Crystal & Symmetry & Method & Result \\
\hline
Ba3Al2Te6 & C2/c & r2SCAN+rVV10 shifted to the HSE06 gap & calculated absorption onset relative to the band gap 0.41 eV; direct-transition absorption onset at α = 10 × 10⁴ cm⁻¹ 3.25 eV; optical absorption coefficient for vertical transitions at a wavelength of 589 nm 0.00 per μm; limiting efficiency of a 0.5-micrometre-thick solar cell based on the direct absorption spectrum 5.4 % \\
RbTlCuCl5 & C2/c & r2SCAN+rVV10 & energy above the ground-state hull 67 meV per atom; cohesive energy per atom 2.97 eV per atom; density ρ 3.90 g/cc; formation energy with SOC -1.227 eV per atom \\